First-principles data

compound, symmetry, functional, result, experiment
DyIrGe, "Pnma, No. 62", r²SCAN, atomic volume 18.5 Å^3/atom, -
wurtzite-stannite CZGeS, "Pmn2_1, No. 31", r2SCAN+rVV10, enthalpy of formation -0.56 eV atom⁻¹, -
CoTiO3, R-3, r²SCAN, D_calc 5.04 g cm⁻³; formation energy ΔEcp relative to the most competing phases 6 meV per atom; E_coh per atom 6.04 eV atom⁻¹, "density 5 g/cm³ (rhombohedral, 298 K)"
CdIn2GeN4, "I-42m, No. 121", "HSE06 with spin-orbit coupling where it matters, at 300 K", hole density-of-states effective mass (HSE06) 1.13 m0, -